Computed values

amorphous indium gallium zinc oxide (In:Ga:Zn = 3:1:2 in atomic ratio) with interstitial hydrogen / HSE06 (remark: a learned potential made the glass; not checked against measurements; the RPA puts such levels lower in energy; some of its traps are shallow in r2SCAN, and may ionise in a larger cell) / site-to-site standard deviation of the +1/-1 thermodynamic transition level 0.26 eV / transition energy E(+1/-1), standard deviation over sites, after any downhill jump in each charge state 0.25 eV
V_O–2H complex in low-density a-InGaZnO₄ (5.53 g/cm³) / r²SCAN (remark: a learned potential made the glass; not checked against measurements; the RPA puts such levels lower in energy) / site-to-site standard deviation of the +2/0 thermodynamic transition level 0.17 eV / transition energy E(+2/0), standard deviation over sites, after any downhill jump in each charge state 0.18 eV
one H substituting for O in amorphous Ga₂O₃ / HISS (remark: a learned potential made the glass; not checked against measurements) / site-to-site standard deviation of the +1/-1 thermodynamic transition level 0.33 eV / transition energy E(+1/-1), standard deviation over sites, after any downhill jump in each charge state 0.29 eV